DFT results

## NV⁻ in diamond with side Ge at (−1, −1, 0)% strain, 0.7% ¹³C
VASP (PBE) and PyCCE results
nuclear memory count per defect centre: 0.196
T2* (Ramsey): 3.29 µs
spin-echo coherence time: 1.37 ms